{"compound": "Mg3Y3Rh2Zn", "space_group": "P-62m, hexagonal", "system": "(10-10) face, 12.8 Å film", "method": "r2SCAN+D3(BJ)", "remark": "doubtful", "density of states N(E) averaged over approximately E_F ± 0.2 eV [states/eV per atom]": 0.751}
{"compound": "chromium pentafluoride", "space_group": "Pbcm, orthorhombic", "system": "manganese at the chromium position (Mn_Cr), 1 in 4", "method": "r2SCAN+rVV10", "cell length a [Å]": 7.460, "b-axis lattice constant [Å]": 7.464, "length of lattice vector c [Å]": 5.477, "average distance from the dopant site to its 4 nearest neighbors [Å]": 1.709, "atomic volume change ΔΩ/Ω_0 [%]": -1.122}
{"compound": "Ti2Ni3Si4", "space_group": "P-3m1", "system": "(11-20) surface, 3.8 Å film", "method": "HSE12s", "calculated energy gap [eV]": 0.00}
{"compound": "triclinic IrTe2", "space_group": "P-1", "method": "PET-OMat-S (machine-learned potential)", "E_form [eV per atom]": -0.27}
{"compound": "copper germanium telluride", "space_group": "Cc, monoclinic", "method": "WC", "density of states N(E) averaged over approximately E_F ± 0.4 eV [states/eV per atom]": 0.253}
{"compound": "Y3Sn7", "space_group": "Cmmm, orthorhombic", "system": "neutral vacant tin site (Va_Sn) (site 2 of 4), 30-atom cell, Y-rich", "method": "LDA", "remark": "doubtful: it includes the strain energy of another functional's geometry", "ΔE_f [eV]": 1.17}
{"compound": "Ti2HfMoC4", "space_group": "C2/m, monoclinic", "system": "(010) face, 7.7 Å film", "method": "PBEsol", "density of states N(E) averaged over approximately E_F ± 0.2 eV [states/eV per atom]": 0.380}
{"compound": "Ba5Ga", "space_group": "P4/mmm, tetragonal", "system": "(110) face, 5.8 Å film", "method": "rVV10", "density of states N(E) averaged over approximately E_F ± 0.2 eV [states/eV per atom]": 1.608}
{"compound": "Sc4MoAl3", "space_group": "I4/mmm, tetragonal", "method": "v2-sregTM", "density of states N(E) averaged over approximately E_F ± 0.4 eV [states/eV per atom]": 0.653}
{"compound": "La2BiTe", "space_group": "R-3m", "system": "Se substituting for Te, 1 in 7", "method": "r²SCAN", "cell length a [Å]": 4.641, "length of lattice vector c [Å]": 22.64, "average distance from the dopant site to its 6 nearest neighbors [Å]": 3.180, "atomic volume change ΔΩ/Ω_0 [%]": -1.225}
{"compound": "CoPt2Ni", "system": "(100)-cut slab, about 9 Å thick ({110} on the underlying tetragonal axes), with Sn for the outermost Pt", "method": "PBEsol+DMFT", "calculated energy gap [eV]": 0.00}
{"compound": "La2Ir4NiGe3", "space_group": "P-4m2", "system": "Pt substituting for Ir (site 2 of 3), 1 in 12", "method": "r2SCAN+SOC", "density of states N(E) averaged over approximately E_F ± 0.4 eV [states/eV per atom]": 0.625}